DFT results

rev-vdW-DF2 gives the dissociation step *CCHC(C)CO → *CCHCC + *CO on the (10-11) facet of Ru a breaking C–C bond length in the transition state of 2.12 Å, an imaginary frequency of the transition state (magnitude, rigid slab) of 420 1/cm, a net atomic Bader charges summed over the adsorbate in the transition state of -1.40 e and a zero-point energy correction to the forward activation energy of -0.07 eV.
rev-vdW-DF2 gives CHC(C)O(ads) → CCO(ads) + CH(ads) on O-covered Rh(211), initial O coverage 16.9 atoms nm⁻² (simulation cell of 1.07 nm² in the surface plane) (remark: the layer has a lower arrangement that the search missed; the surface itself rearranges; the layer rearranges into a higher form than its reference, and a lower one may exist; may include a further rebuilding of the surface; the layer is metastable) a breaking C–C bond length in the transition state of 1.95 Å, an imaginary frequency of the transition state (magnitude, rigid slab) of 349 1/cm, a net atomic Bader charges summed over the adsorbate in the transition state of -0.46 e and a zero-point energy correction to the forward activation energy of -0.09 eV.
rev-vdW-DF2 gives the dissociation step *CCHCHCH(C)O → *CHCHC + *CCHO on the (211) facet of Ir a breaking C–C bond length in the transition state of 2.15 Å, an imaginary frequency of the transition state (magnitude, rigid slab) of 478 1/cm, a net atomic Bader charges summed over the adsorbate in the transition state of -1.04 e and a zero-point energy correction to the forward activation energy of -0.08 eV.